Calculated properties

| compound | space group | method | ρλ product along the least favorable axis [×10⁻¹⁶ Ω m²] |
|---|---|---|---|
| Sr6PtAu3 | P21/c | DFT-r2SCAN | 50.0 |